Calculated properties

RPBE gives Cu→Ru substitution (Cu in place of Ru) at the Σ3 (111)[1$\bar{1}$0] symmetric tilt GB in CsCl-structure RuAl (solute coverage of one atom per 0.62 nm²) (remark: not checked against measurements) a lowest segregation energy, referenced to a substitutional site in bulk RuAl (negative values favour segregation) of 0.11 eV.